First-principles data

Calculations on Ti5MoC6 in C2/m with r2SCAN meta-GGA yield an average volume per atom of 10.1 A^3/atom. Calculations on InHg3Li3Sb4 in P-43m, No. 215 with r2SCAN+rVV10 yield an average volume per atom of 26.5 A^3/atom. With r2SCAN meta-GGA, we obtain for AuRh5C4 in C2/m, No. 12 a net spin moment of 0.00 μB per atom. With r2SCAN+rVV10, we obtain for Fe2Mg2Se5 in P2/c, No. 13 a mass per unit volume of 4.58 g/cm³, a decomposition energy ΔEd (compound minus competing phases) of 48 meV per atom, a cohesive energy of 3.81 eV/atom and a total DOS at the Fermi energy of 0.25 per eV per atom. Calculations on a Ni2CoV3Si3(120) slab in Pnma, No. 62 with r2SCAN meta-GGA yield a surface energy γ of 2.45 J/m2. With r2SCAN+rVV10, we obtain for MgSi2Se5 in C222_1, No. 20 a net spin moment of 0.00 μB per atom. Calculations on YBaGe2 in C2/m, No. 12 with r2SCAN meta-GGA yield a net spin moment of 0.00 μB per atom. Calculations on a L12 Ni3Ge(221) slab in Pm-3m, No. 221 with r2SCAN meta-GGA yield a surface energy γ of 2.04 J/m2. Calculations on Ag3SbO3 in P-62m, No. 189 with r2SCAN+rVV10 yield a net spin moment of 0.00 μB per atom. With HSE06 hybrid DFT, we obtain for K2C2N8·2H2O in P2_1/c, No. 14 a computed band gap Eg of 5.46 eV. Calculations on GaMgCl3 in R3c, No. 161 with r2SCAN meta-GGA yield a mass per unit volume of 2.78 g/cm³ and a cohesive energy of 3.24 eV/atom. With r2SCAN meta-GGA, we obtain for a R8 germanium(10-10) slab a WF of 4.77 eV. Measurements on Ge (Fd-3m) find a work function of 4.5 eV (contact potential).